{"formula": "Tm3Sb", "sg": "P42/n", "xc": "r²SCAN", "enthalpy of formation [eV atom⁻¹]": -0.68}
{"formula": "Ti2Bi", "sg": "I4/mmm", "case": "no spin", "xc": "r²SCAN+rVV10", "enthalpy of formation [eV atom⁻¹]": -0.22}